PET-MAD-S 1.6 (machine-learned potential) predicts that the (010) facet of Si2CGe (Cm) (8.5 Å thick film) has a surface energy σ of 1.14 J/m2. r2SCAN meta-GGA gives the (0001) surface of trigonal Te (P3121) (7.9 Å film) a surface energy σ of 0.55 J/m2. RPBE gives the (11-20) surface of HgZnTe2 (R3m) (4.4 Å film) a surface energy σ of 0.13 J/m2. PET-OMat-S (machine-learned potential) gives the (010) facet of WMoSi4 (P2_1/m) (6.8 Å thick film) a surface energy σ of 2.05 J/m2. MACE-MPA-0 (machine-learned potential) predicts that the (010) surface of In2Ga2P3Bi (Cm) (10.2 Å film) has a surface energy σ of 0.40 J/m2. DFT-LDA gives the (100) facet of Cd (I4/mmm) (13.4 Å thick film) (remark: doubtful: it includes the strain energy of another functional's geometry) a surface energy σ of 0.70 J/m2. When Cd (phase not stated) is measured, the mean surface energy is 0.675 J/m² (563 to 573 K). revPBE gives the (100) facet of PtHgPb4 (I422) (7.6 Å thick film) (remark: doubtful: it includes the strain energy of another functional's geometry) a surface energy σ of 0.31 J/m2. PET-MAD-S 1.6 (machine-learned potential) gives the (11-20) facet of ZrTiCS (R3m) (6.7 Å thick film) a surface energy σ of 2.25 J/m2.